DFT results

Q: What does r2SCAN give for TiFe6Ge [P4/mmm]?
A: The elastic tensor component C11 is 247 GPa, the elastic tensor component C12 is 40.9 GPa, the elastic tensor component C13 is 144 GPa, the elastic tensor component C33 is 208 GPa, the elastic tensor component C44 is 95.5 GPa and the elastic tensor component C66 is 31.3 GPa.

Task: estimate the r2SCAN result for ZrNi5B2 [Immm].
Answer: elastic tensor component C11 331 GPa, elastic tensor component C12 173 GPa, elastic tensor component C13 197 GPa, elastic tensor component C22 430 GPa, elastic tensor component C23 135 GPa and elastic tensor component C33 372 GPa

Task: estimate the r2SCAN result for ScZrP2 [P4/mmm].
Answer: elastic tensor component C11 222 GPa, elastic tensor component C12 105 GPa, elastic tensor component C13 41.4 GPa, elastic tensor component C33 292 GPa, elastic tensor component C44 61.0 GPa and elastic tensor component C66 122 GPa

Task: estimate the r2SCAN result for Mg2Ni2Ga [C2/c].
Answer: elastic tensor component C11 171 GPa, elastic tensor component C12 59.2 GPa, elastic tensor component C13 70.5 GPa, elastic tensor component C22 127 GPa, elastic tensor component C23 60.9 GPa and elastic tensor component C33 136 GPa

Task: estimate the r2SCAN result for LaMg5Pd2 [Immm].
Answer: elastic tensor component C11 68.9 GPa, elastic tensor component C12 45.7 GPa, elastic tensor component C13 49.4 GPa, elastic tensor component C22 96.0 GPa, elastic tensor component C23 36.3 GPa and elastic tensor component C33 90.5 GPa

Task: estimate the r2SCAN result for Rh3Bi2Se2 [C2/m].
Answer: elastic tensor component C44 28.0 GPa, elastic tensor component C55 18.8 GPa, elastic tensor component C66 37.9 GPa, elastic tensor component C15 2.7 GPa, elastic tensor component C25 -3.4 GPa and elastic tensor component C35 -0.1 GPa

Task: estimate the r2SCAN result for CaPd4P2 [Cmmm].
Answer: elastic tensor component C11 195 GPa, elastic tensor component C12 121 GPa, elastic tensor component C13 71.5 GPa, elastic tensor component C22 207 GPa, elastic tensor component C23 123 GPa and elastic tensor component C33 191 GPa

Q: What does r2SCAN give for BiZrNbO6 [P-31c]?
A: The elastic tensor component C11 is 291 GPa, the elastic tensor component C12 is 140 GPa, the elastic tensor component C13 is 97.0 GPa, the elastic tensor component C33 is 152 GPa, the elastic tensor component C44 is 71.0 GPa and the elastic tensor component C15 is 18.5 GPa.

Q: What does r2SCAN give for Li3BP2O8 [P-1]?
A: The elastic tensor component C11 is 116 GPa, the elastic tensor component C12 is 52.7 GPa, the elastic tensor component C13 is 54.6 GPa, the elastic tensor component C22 is 120 GPa, the elastic tensor component C23 is 40.7 GPa and the elastic tensor component C33 is 151 GPa.

Q: What does r2SCAN give for CaLaNi4Si2 [P-6m2]?
A: The elastic tensor component C11 is 217 GPa, the elastic tensor component C12 is 77.2 GPa, the elastic tensor component C13 is 47.7 GPa, the elastic tensor component C33 is 139 GPa and the elastic tensor component C44 is 21.4 GPa.

Q: What does r2SCAN+rVV10 give for La3SeS2 [Immm]?
A: The elastic tensor component C44 is 21.0 GPa, the elastic tensor component C55 is 89.3 GPa and the elastic tensor component C66 is 20.7 GPa.

Task: estimate the r2SCAN result for TaCrP [P-62m].
Answer: elastic tensor component C11 376 GPa, elastic tensor component C12 124 GPa, elastic tensor component C13 160 GPa, elastic tensor component C33 305 GPa and elastic tensor component C44 162 GPa

Q: What does r2SCAN give for CoRuIr3 [C2/m]?
A: The elastic tensor component C11 is 585 GPa, the elastic tensor component C12 is 192 GPa, the elastic tensor component C13 is 239 GPa, the elastic tensor component C22 is 600 GPa, the elastic tensor component C23 is 195 GPa and the elastic tensor component C33 is 492 GPa.

Task: estimate the r2SCAN+rVV10 result for AuInSi2Te6 [C2/c].
Answer: elastic tensor component C44 15.0 GPa, elastic tensor component C55 14.2 GPa, elastic tensor component C66 18.3 GPa, elastic tensor component C15 7.4 GPa, elastic tensor component C25 1.1 GPa and elastic tensor component C35 0.6 GPa

Q: What does r2SCAN+rVV10 give for Ni5AsSe2 [I4/mmm]?
A: The elastic tensor component C11 is 145 GPa, the elastic tensor component C12 is 9.4 GPa, the elastic tensor component C13 is 34.8 GPa, the elastic tensor component C33 is 68.7 GPa, the elastic tensor component C44 is 30.1 GPa and the elastic tensor component C66 is 15.7 GPa.

Q: What does r2SCAN+rVV10 give for C20H12Cl4N2O2 [P-1]?
A: The elastic tensor component C11 is 16.7 GPa, the elastic tensor component C12 is 5.8 GPa, the elastic tensor component C13 is 14.9 GPa, the elastic tensor component C22 is 26.0 GPa, the elastic tensor component C23 is 6.7 GPa and the elastic tensor component C33 is 46.9 GPa.